Simulation summary

Compound  System  Functional  Remark  C_Q(¹⁷O) [MHz]  EFG asymmetry parameter η
InGaZnO$_4$ (amorphous, low density, 5.24 g/cm³)  O atom (of a hydroxyl; neighbours In at 2.11 Å (which has 4 O), In at 2.13 Å (5 O); H at 0.964 Å; 0.96 Å from the defect) at an O vacancy holding two H (charge +2; as one H on metal and a hydroxyl; the missing O was bonded to 2 In and 2 Zn; nearest metals In at 2.0 Å, In at 2.2 Å, Zn at 2.2 Å, Zn at 2.3 Å and Ga at 3.4 Å)  DFT-r2SCAN  such values missed their lab check; a learned potential made the glass  -6.92  0.41